Simulation summary

At the HSE06 level, tetragonal InGaP2(112) [zincblende (110)] on top of tetragonal CuGaSe2(110), lattice match 2 (remark: not checked against measurements) shows a valence band step from CuGaSe2 to InGaP2 of -0.10 eV and a conduction band step from CuGaSe2 to InGaP2 of 0.33 eV.

According to r²SCAN+rVV10 with HSE06 band edges, Pt3Sn(111) on C(110) (diamond type) has an electron injection barrier of 4.00 eV.

According to r²SCAN with HSE06's opening, amorphous SiO2/largely crystalline HfO2 with an oxide layer of 75% B and 25% Ag (remark: a learned potential made the glass) has a calculated VBM-to-CBM gap of the slab of 4.344 eV.

At the r²SCAN+rVV10 with HSE06 band edges level, orthorhombic perovskite LaCrO3(100) on top of cubic CdTe(110) shows a valence band step from CdTe to LaCrO3 of -1.37 eV and a conduction band step from CdTe to LaCrO3 of 1.75 eV.

At the r2SCAN level, NbAl3 on AlGaAs2(001) shows an areal energy density of the interface of 1.32 J m-2.

According to HSE06, Te in place of As at the interface of Pd(001) on GaAs(001) (1.56×10¹⁴ per cm²) (remark: a coarse k-mesh; a lone dopant may differ; an idealized interface; the same calculation in r2SCAN failed its lab check on Si and Ge) has a change in n-type Schottky barrier height (doped − undoped) of -0.15 eV.

At the r²SCAN+rVV10 level, cubic SrS(100) grown on orthorhombic ThSe2(100) shows a work of separation of 0.28 J m-2, a minimum atom–atom distance between film and substrate of 3.15 Å and an interface dipole Δ of -0.47 eV.

At the r2SCAN level, a ZrC/GaN(10-10) stack shows an areal energy density of the interface of 1.11 J m-2.